First-principles data

Within DD-RSH-CAM, akimotoite (MgSiO3) in R-3 (+2.25% shear strain between [11-20] and [0001]) is found to have a calculated direct gap E_g,dir of 10.49 eV. Experimentally, unstrained MgSiO3 (enstatite, Pbca) has a band gap of 8.8 eV (300 K, normal-incidence specular reflectance).
PdNiBi in P-62m was studied in DFT (LDA), where its calculated band gap equals 0.00 eV.
wurtzite beryllium sulfide (under 4.5 GPa) was studied in HSEsol, where its calculated direct gap E_g,dir equals 6.172 eV.
Within DFT-PBEsol, tetragonal Be2ZnHgS4 in P-42m, #111 (under biaxial strain of +1% in the (001) plane, other dimensions fixed) is found to have a calculated band gap of 1.85 eV.
Within DFT-PBEsol, monoclinic Cu5Bi in C2/m, #12 is found to have an E_f of 0.21 eV atom⁻¹.
Within vdW-DF-cx, Rb2ZrCl6 in R-3 is found to have a lowest Γ-point phonon frequency excluding acoustic modes (imaginary reported as negative) of 39.23 1/cm.
Within DFT-r2SCAN, trigonal Hf2TiRh9 in P-3m1, #164 is found to have a calculated band gap of 0.00 eV.
monoclinic MgY4Se7 in Cm, #8 was studied in DFT-PBEsol (remark: doubtful), where its mean clamped-ion dielectric constant equals 8.624 and its static refractive index n(0) averaged over directions equals 2.937.